{"formula": "gaseous dmae", "case": "name: 2-dimethylaminoethoxyl radical", "xc": "ωB97M-V//ωB97X-D3(BJ)", "energy change of the cation on relaxation from the neutral geometry (with rearrangement) [eV]": -3.51, "energy change of the anion on relaxation from the neutral geometry [eV]": -0.18}
{"formula": "gaseous HfCpMe2", "case": "name: (cyclopentadienyl)dimethylhafnium", "xc": "ωB97M-V//ωB97X-D3(BJ)", "cation energy change on optimisation from the neutral molecule's geometry [eV]": -0.27, "energy change of the anion on relaxation from the neutral geometry [eV]": -0.02}
{"formula": "gaseous Ge(SH)3", "case": "name: tris(sulfanyl)germanium", "xc": "ωB97M-V//ωB97X-D3(BJ)", "cation energy change on optimisation from the neutral molecule's geometry [eV]": -1.06, "energy change of the anion on relaxation from the neutral geometry [eV]": -0.81}
{"formula": "gaseous TiH(NHMe)3", "case": "name: hydridotris(methylamido)titanium", "xc": "ωB97M-V//ωB97X-D3(BJ)", "energy change of the cation on relaxation from the neutral geometry (with rearrangement) [eV]": -2.70}